DFT results

Crystal  Space group  Theory  Result
LaCeSbO$_2$  I4mm, No. 107  r²SCAN  maximum local spin magnetic moment μ$_{spin}$ within a sphere 0.63 Bohr magnetons
Cr3NiIr4  I4/mmm  r²SCAN  maximum local spin magnetic moment μ$_{spin}$ within a sphere 2.54 Bohr magnetons
TiIrAl$_3$  Pm$\bar{3}$m, No. 221  r²SCAN  maximum local spin magnetic moment μ$_{spin}$ within a sphere 1.11 Bohr magnetons
GaCrMoO$_6$  P4$_2$nm, No. 102  r2SCAN+U  maximum local spin magnetic moment μ$_{spin}$ within a sphere 2.37 Bohr magnetons; energy of the most stable non-altermagnetic spin configuration with respect to the most stable altermagnetic one -2.0 meV per magnetic atom
double perovskite Sr$_2$CaOsO$_6$  -  r²SCAN  maximum local spin magnetic moment μ$_{spin}$ within a sphere 0.87 Bohr magnetons; energy of the most stable non-altermagnetic spin configuration with respect to the most stable altermagnetic one -32 meV per magnetic atom
BaMnSnS$_4$  Fdd2, No. 43  r2SCAN+rVV10  maximum local spin magnetic moment μ$_{spin}$ within a sphere 4.18 Bohr magnetons; splitting between spin-up and spin-down bands averaged over the top 1 eV of filled states 0.007 eV; average spin splitting within 1 eV above the conduction band minimum 0.008 eV; energy of the most stable non-altermagnetic spin configuration with respect to the most stable altermagnetic one 0.2 meV per magnetic atom
La2GdSbO7  Imma  r²SCAN  maximum local spin magnetic moment μ$_{spin}$ within a sphere 6.84 Bohr magnetons; splitting between spin-up and spin-down bands averaged over the top 1 eV of filled states 0.024 eV; average spin splitting within 1 eV above the conduction band minimum 0.038 eV; energy of the most stable non-altermagnetic spin configuration with respect to the most stable altermagnetic one 0.0 meV per magnetic atom
Na$_3$Cr(BO$_3$)(PO$_4$)  P2$_1$/m, No. 11  r2SCAN+U  maximum local spin magnetic moment μ$_{spin}$ within a sphere 2.44 Bohr magnetons
Ac$_5$Nb$_2$O$_{12}$  C2/m, No. 12  r²SCAN  maximum local spin magnetic moment μ$_{spin}$ within a sphere 0.21 Bohr magnetons
ReBr$_2$Cl$_2$  C2/m, No. 12  r2SCAN+rVV10  maximum local spin magnetic moment μ$_{spin}$ within a sphere 1.05 Bohr magnetons
MnGa$_2$Se$_2$S$_2$  C2, No. 5  r²SCAN  maximum local spin magnetic moment μ$_{spin}$ within a sphere 4.21 Bohr magnetons
V4Pt5Au  P4/mmm  r²SCAN  maximum local spin magnetic moment μ$_{spin}$ within a sphere 1.17 Bohr magnetons
GdCoIn5  P4/mmm  r²SCAN  maximum local spin magnetic moment μ$_{spin}$ within a sphere 7.18 Bohr magnetons
Ti$_2$V$_2$Ga  C2/m, No. 12  r²SCAN  maximum local spin magnetic moment μ$_{spin}$ within a sphere 1.22 Bohr magnetons
Tl$_3$FeCl$_5$  I422, No. 97  r2SCAN+U+rVV10  maximum local spin magnetic moment μ$_{spin}$ within a sphere 3.49 Bohr magnetons; splitting between spin-up and spin-down bands averaged over the top 1 eV of filled states 0.010 eV; average spin splitting within 1 eV above the conduction band minimum 0.008 eV; energy of the most stable non-altermagnetic spin configuration with respect to the most stable altermagnetic one 0.3 meV per magnetic atom
NaNi(CO$_3$)(SO$_4$)  P2$_1$, No. 4  r2SCAN+U  maximum local spin magnetic moment μ$_{spin}$ within a sphere 1.47 Bohr magnetons; energy of the most stable non-altermagnetic spin configuration with respect to the most stable altermagnetic one -7.8 meV per magnetic atom